[rev-vdW-DF2] Al(C2H5)2Cp adsorbed on Al/Cu-terminated η2-CuAl(001) (axes b < c < a) (remark: this method missed its lab check; an adsorbate's ring lies on the surface, and has nearly left its metal): formation energy (against Al(C2H5)2Cp(g)) = -1.62 eV, formation energy relative to Al(s), CH4(g) and H2(g) = 7.01 eV
[DFT-r2SCAN] GaAs in F-43m, Au on Ga's site at the As core of the Lomer edge dislocation, Burgers vector 1/2⟨110⟩, line along ⟨110⟩, glide plane (001), core structure: 5/7 ring, one defect per 16.0 Å of line (remark: not checked against measurements; the crystal between the cell's cores is strongly sheared): charge transition level ε(+1/0) in the bulk, relative to the VBM = 0.02 eV, charge transition level ε(0/-1) in the bulk, relative to the VBM = 0.27 eV, charge transition level ε(-1/-2) in the bulk, relative to the VBM = 0.57 eV
[PBE0-D3(BJ)/SMD//B3LYP-D4] water attack facilitated by NH3(aq) on the SiN_x model cluster Si(NH2)F2-NHSiH3 with rupture of the Si–N bond, 1 M etchant, 3 more waters treated explicitly, associative channel, distinct from the lowest-lying path found (remark: this method missed its lab check; ωB97M-V's Si-N barriers are far below those from measured etch rates): effective activation Gibbs energy at 25 °C (maximum rise above the lowest preceding minimum, reactants included) = 45.7 kJ/mol
[harmonic transition-state theory on optB88-vdW//rev-vdW-DF2] Co(CH2CHCH2)(CO)3* ⟶ Co(CO)3* + CH2CHCH2* on Co/Si-terminated CoSi(100) with a N(CH3)2 areal density of 2.6 per nm², simulation cell of 1.56 nm² in the surface plane (remark: the same calculation in rev-vdW-DF2 missed its lab check on clean surfaces' barriers; an adsorbed state may be short-lived; the path may rise further; only an estimate, as no saddle converged; may be too fast, as any rise to the separated fragments isn't counted; further bonds break past the saddle): log10 of the forward rate constant in s⁻¹ at 200 °C = 8.6, log10 of the forward rate constant in s⁻¹ at 300 °C = 9.5, log10 of the forward rate constant in s⁻¹ at 400 °C = 10.1
[DFT-r2SCAN] tungsten carbide (WC) in P-6m2, no. 187, WC prototype, [10-11] tensile loading, all other stresses zero: transverse strain along [-12-10] at 1% tensile strain = -0.3 %, transverse strain along [-12-10] at 2.5% tensile strain = -0.6 %, transverse strain along [-12-10] at 5% tensile strain = -1.1 %, transverse strain along [-12-10] at 7.5% tensile strain = -1.5 %, transverse strain along [-12-10] at 10% tensile strain = -1.8 %, transverse strain along [-12-10] at 12.5% tensile strain = -2.1 %
[RPBE on rescaled PBEsol geometries] titanium nitride (TiN) in Fm-3m, no. 225, open step (edge ∥ [11-2]) on the (111) surface (N termination), unreconstructed single-layer step, from vicinal (7 11 9) with terrace width 13.4 Å, most stable edge termination in PBEsol at midpoint chemical potentials, its lowest-coordinated atom being 3-fold coordinated N, deficient by 1 N per period relative to the bulk and terraces (remark: the same calculation in r2SCAN+rVV10 missed its lab check; a single point with large forces left, so relaxing it would change the energy; the unreconstructed terrace may be unstable against steps): step-edge formation energy per repeat (Δμ at the centre of the window between the elemental limits) = -1698 meV, step formation energy β per unit length (chemical potentials halfway between the elemental limits) = -323.8 meV/Å, step formation energy per period in the Ti-rich limit (μ_Ti of pure Ti) = -3232 meV, step formation energy per period in the N-rich limit (μ_N of pure N) = -163 meV
[r2SCAN+rVV10] amorphous Y2O3, one Ar atom, at one cell's lowest site, centred 1.04 Å from the nearest atom of the undisturbed glass, closest contact Ar to O 2.84 Å, at rest (remark: a learned potential made the glass; bonds of the glass change): highest harmonic normal-mode frequency of the gas species with the glass network fixed = 200 1/cm, 2nd highest harmonic frequency of the guest (host atoms fixed) = 150 1/cm, 3rd highest harmonic eigenfrequency of the guest with the glass immobilised = 80 1/cm
[HSE06+D3(BJ)] interstitial hydrogen close to the interface of a-Al2O3 on 1L MoS2, monolayer MoS2, 0.4 Å from interface 1, O CN = 1 at q = +1, S CN = 1 at q = -1 (remark: one site in one model; one charge is only metastable; includes a wider rearrangement of the stack; its depth differs with its charge; this method missed its lab check; includes rebonding): unrelaxed 0 → +1 transition level above the valence band of monolayer MoS2 = 0.80 eV, Franck-Condon shift in the final state of the 0 → +1 charge transition = 3.13 eV, ΔQ = (Σ mi ΔR_i²)^½ between charge states +1 and 0 = 5.0 amu^½ Å